Calculated properties

O in place of one Si atom 0.6 Å below the Si-terminated hexagonal MoSi2(10-11) surface (off-site relaxation of O) was studied in RPBE on rescaled rev-vdW-DF2 geometries (remark: the same calculation in rev-vdW-DF2 missed its lab check on pure metals; metastable, as the impurity lies lower away from the site), where its substitution energy (O taken from gaseous H2O minus H2, Si returned to solid Si) equals 0.82 eV and its segregation energy (from the like site 4.5 Å deep, negative if this site is favored) equals -2.62 eV.
Sc in place of one Si atom 2.5 Å below the Ni/Si-terminated NiSi(111) surface (axes b < a < c) was studied in rev-vdW-DF2 (remark: this method missed its lab check on pure metals), where its substitution energy (Sc taken from solid Sc, Si returned to solid Si) equals -0.14 eV and its segregation energy (from the like site 4.9 Å deep, negative if this site is favored) equals -0.19 eV.
Within r2SCAN+rVV10 on rescaled rev-vdW-DF2 geometries, Ge in place of one Rh atom in the top plane of the Rh(111) surface (remark: the same calculation in rev-vdW-DF2 missed its lab check on pure metals; the slab may have a lower magnetic state) is found to have a substitution energy (Ge taken from solid Ge, Rh returned to solid Rh) of -1.72 eV and a segregation energy (from the like site 4.3 Å deep, negative if this site is favored) of -1.06 eV.
Within BEEF-vdW on rescaled rev-vdW-DF2 geometries, N in place of one Si atom 2.8 Å below the Si/Ti-terminated C54-TiSi2(131) surface (axes a < b < c, N relaxes off the site) (remark: the same calculation in rev-vdW-DF2 missed its lab check on pure metals) is found to have a substitution energy (N taken from gaseous NH3 minus 3/2 H2, Si returned to solid Si) of 2.44 eV and a segregation energy (from the like site 4.6 Å deep, negative if this site is favored) of -0.38 eV.
Ta in place of one Mo atom 4.6 Å below the Mo(100) surface was studied in r2SCAN+rVV10 on rescaled rev-vdW-DF2 geometries (remark: the same calculation in rev-vdW-DF2 missed its lab check on pure metals), where its substitution energy (Ta taken from solid Ta, Mo returned to solid Mo) equals -0.35 eV.